First-principles data

formula; symmetry; method; calculated band gap E_g [eV]
Cl2NbSe2Ta; #156; DFT-HSE06; 1.18
SnSO4; Pnma; DFT-HSE06; 5.46
AlCu2GaS2Se2; #5; DFT-HSE06; 2.18
K3Na3(NO2)Br5; P1; DFT-r2SCAN; 3.15
ordered Cd0.5Zn0.5Te; #160; DFT-HSE06; 1.69
BiLiS2; #227; G0W0 with spin-orbit coupling; 1.90
AlCaMg; #74; DFT-r2SCAN; 0.00
HgO2; Pbca; r2SCAN+D4; 0.72